Simulation summary

Crystal; Symmetry; Theory; Remark; Result
Cu(110) on top of NiBr2(0001); -; r2SCAN+rVV10 with HSE06 band edges; this method failed a lab check: a barrier's change between two metals on one substrate; "Φ_Bn 1.05 eV; Φ_Bp 2.23 eV"
SnHf2; Pnma, No. 62; r2SCAN; -; "r²SCAN adhesion energy per unit area on copper (111) 2.35 J m-2; interfacial energy with Cu(111) (r2SCAN) 0.97 J m-2; wetting ratio with the copper (111) surface calculated using the r²SCAN meta-GGA 0.749"
Im-3m Na(110) on Pmc21 AlGaN2(100) [wurtzite (11-20)]; -; r2SCAN+rVV10; this method failed a lab check: work of separation; ideal work of separation (W_sep) 0.924 J m-2
Y2ZrN3; P-3m1; r2SCAN; -; "elastic shear modulus 147 GPa; elastic modulus 354 GPa"